Simulation summary

| Crystal | Symmetry | System | Functional | Remark | Result |
|---|---|---|---|---|---|
| In5Ga2Sb7 | I-4m2 | - | AK13 | doubtful: the gap is so narrow that the bands may be inverted | harmonic mean of the directional hole effective masses 0.054 m_0 |
| trigonal Mg₈Te₇O | #156 | - | mBJ | doubtful | harmonic mean of the directional hole effective masses 0.687 m_0 |
| rhombohedral MgCN₂ | #166 | at 16 GPa | DFT (PBEsol) | - | harmonic mean of the directional hole effective masses 1.051 m_0 |
| Zn2SnSiO6 | R3 | - | r2SCAN+D3(BJ)-ATM | - | harmonic mean of the directional hole effective masses 2.436 m_0 |
| Li2SrSe2 | P-3m1 | - | r2SCAN meta-GGA | - | harmonic mean of the directional hole effective masses 0.562 m_0 |
| rhombohedral Mg₂HgZn₂Se₅ | #160 | - | r2SCAN+SOC | - | harmonic mean of the directional hole effective masses 0.313 m_0 |
| monoclinic Ag₂Al₂SeS₃ | #5 | - | DFT (PBEsol) | - | harmonic mean of the directional hole effective masses 0.556 m_0; modulus of rigidity (Hill average) 19.83 GPa; VRH-averaged elastic modulus E 54.40 GPa; highest Γ-point phonon frequency of the simulation cell 431.6 cm⁻¹; ΔH_mix relative to AgAlSe₂ (I4̄2d) and AgAlS₂ (I4̄2d) 3.404 meV atom⁻¹; polycrystalline Poisson's ratio ν (Hill average) 0.371 |
| orthorhombic AlGaPSb | #26 | - | DFT-LDA | doubtful: the gap is so narrow that the bands may be inverted | harmonic mean of the directional hole effective masses 0.195 m_0 |
| tetragonal Ca₄BiSeSI | #119 | - | HISS+SOC | - | harmonic mean of the directional hole effective masses 0.377 m_0; modulus of rigidity (Hill average) 26.23 GPa; VRH-averaged elastic modulus E 64.52 GPa; highest Γ-point phonon frequency of the simulation cell 220.1 cm⁻¹; polycrystalline Poisson's ratio ν (Hill average) 0.230; polycrystalline longitudinal elastic wave velocity vl 4.196 km/s |
| trigonal CsSnGaCl₆ | #149 | - | MS-B86bl | doubtful | harmonic mean of the directional hole effective masses 7.847 m_0 |
| monoclinic Cs₃In₂I₅ | #12 | - | DFT (PBEsol) | - | harmonic mean of the directional hole effective masses 1.764 m_0; modulus of rigidity (Hill average) 4.91 GPa; VRH-averaged elastic modulus E 13.03 GPa; polycrystalline Poisson's ratio ν (Hill average) 0.326; polycrystalline longitudinal elastic wave velocity vl 2.094 km/s |
| monoclinic AgMgInS₃ | #8 | - | DFT (PBEsol) | doubtful | harmonic mean of the directional hole effective masses 1.002 m_0 |
| rhombohedral Cs₂SnTeO₆ | #146 | - | r2SCAN meta-GGA | doubtful | harmonic mean of the directional hole effective masses 6.863 m_0 |
| monoclinic Ag₂CdSiSe₂Te₂ | #5 | - | DFT (PBEsol) | - | harmonic mean of the directional hole effective masses 0.328 m_0; modulus of rigidity (Hill average) 14.92 GPa; VRH-averaged elastic modulus E 40.61 GPa; polycrystalline Poisson's ratio ν (Hill average) 0.361; polycrystalline longitudinal elastic wave velocity vl 3.441 km/s |
| tetragonal Ca₅Bi₂O₂ | #123 | - | optB86b-vdW | - | harmonic mean of the directional hole effective masses 0.183 m_0 |
| monoclinic Cd₄SeS₂Te | #6 | - | DFT-LDA | - | harmonic mean of the directional hole effective masses 0.180 m_0; ΔH_mix relative to Cd₄Se₃Te (Pm) and Cd₄S₃Te (Pm) -2.814 meV atom⁻¹ |
| orthorhombic CsK₂Br₃ | #71 | - | DFT-LDA | - | harmonic mean of the directional hole effective masses 1.340 m_0 |
| Ga2Al4P3Sb3 | P-4m2 | - | DFT-LDA | - | harmonic mean of the directional hole effective masses 0.191 m_0 |
| trigonal In₄Al₂PAs₅ | #156 | - | r2SCAN meta-GGA | - | harmonic mean of the directional hole effective masses 0.175 m_0 |
| orthorhombic Cs₄Au₄Se₂TeS | #44 | - | DFT (PBEsol) | - | harmonic mean of the directional hole effective masses 0.701 m_0 |
| tetragonal Rb₂CsTcO₄ | #82 | - | DFT (PBEsol) | doubtful | harmonic mean of the directional hole effective masses 4.914 m_0 |
| orthorhombic Zn₃SeTe₂ | #44 | - | DFT-LDA | - | harmonic mean of the directional hole effective masses 0.168 m_0 |
| monoclinic CdHg₃O₄ | #6 | - | rVV10 | - | harmonic mean of the directional hole effective masses 1.290 m_0; highest Γ-point phonon frequency of the simulation cell 525.6 cm⁻¹ |
| triclinic Ag₂InGaBr₄I₄ | #1 | - | r2SCAN meta-GGA | - | harmonic mean of the directional hole effective masses 1.479 m_0; highest Γ-point phonon frequency of the simulation cell 256.6 cm⁻¹; ΔH_mix relative to AgGaBr₂I₂ (P1) and AgInBr₂I₂ (P1) 0.730 meV atom⁻¹ |
| monoclinic K₃Sc₃Se₂STe₃ | #8 | - | optB88-vdW | - | harmonic mean of the directional hole effective masses 0.331 m_0; ΔH_mix relative to KScSeTe (R3m) and KScSTe (R3m) 0.866 meV atom⁻¹ |
| orthorhombic Cd₂Pb₃S₃Se₂ | #44 | - | r2SCAN meta-GGA | - | harmonic mean of the directional hole effective masses 1.721 m_0 |
| triclinic Hf₂Cl₄I₃Br | #1 | - | r2SCAN+D3(BJ) | doubtful | harmonic mean of the directional hole effective masses 1.861 m_0 |
| tetragonal RbLiWO₄ | #82 | - | mBJ | doubtful | harmonic mean of the directional hole effective masses 6.189 m_0 |
| AgPbInS3 | Cm | - | DFT (PBEsol) | doubtful | harmonic mean of the directional hole effective masses 1.225 m_0 |
| Ir4P4TeS3 | R3 | - | r2SCAN meta-GGA | - | harmonic mean of the directional hole effective masses 0.663 m_0; highest Γ-point phonon frequency of the simulation cell 447.9 cm⁻¹; ΔH_mix relative to IrPTe (P213) and IrPS (P213) 74.26 meV atom⁻¹ |
| monoclinic InGaAl₂Sb₄ | #8 | - | WC | - | harmonic mean of the directional hole effective masses 0.089 m_0 |
| BaSn2S3 | I4/mmm | - | MN15-L | - | harmonic mean of the directional hole effective masses 0.136 m_0 |